First-principles data

At the DFT-LDA level, rhombohedral BiMn$_{2}$ScO$_{6}$ (bismuth manganese scandium oxide) in R3 (biaxially strained by -2.4% in the (0001) plane) shows a net moment of 0.8 μB/atom.

At the HSE level, HfTi2VO8 in Pmmm (+5.4% shear strain between [010] and [001]) shows a net moment of 0.1 μB/atom.

According to r²SCAN, FeTe in P63/mmc has a net moment of 1.4 μB/atom.

At the AM05 level, tetragonal WVN$_{2}$ (tungsten vanadium nitride) in P4/mmm (in the unit cell of ZrVN$_{2}$) (remark: doubtful) shows a net moment of 0.2 μB/atom.

According to GGA-PBEsol, γ-HMnO$_{2}$ in P2$_{1}$/c (at 16 GPa) has a net moment of 0.0 μB/atom.

At the optB88-vdW level, orthorhombic Hf$_{2}$WTiO$_{8}$ (hafnium tungsten titanium oxide) in Cmm2 (uniaxial strain ε = -1.2% along [001]) shows a net moment of 0.2 μB/atom.

According to r²SCAN, rhombohedral Na$_{5}$CoF$_{8}$ (sodium cobalt fluoride) in R$\bar{3}$m has a net moment of 0.3 μB/atom.

According to r²SCAN, orthorhombic HfTi$_{2}$TaO$_{8}$ (hafnium titanium tantalum oxide) in Cmmm has a net moment of 0.1 μB/atom.

At the GGA-PBEsol level, tetragonal MnAl$_{2}$Te$_{4}$ (manganese aluminum telluride) in I$\bar{4}$2m ([001], [100] shear strain component = +5.4%) shows a net moment of 0.0 μB/atom.

According to HSE, an isolated sheet of RuFeBr$_{6}$ (ruthenium iron bromide) (-0.8% equibiaxial in-plane strain) (remark: doubtful) has a net moment of 0.5 μB/atom.

At the WC level, Bi2AlFeO6 in R3 (-1.5% uniaxial strain along [0001]) (remark: not the ground state) shows a net moment of 0.5 μB/atom.

According to HSE, tetragonal BaMnSbBi in I4/mmm has a net moment of 0.0 μB/atom.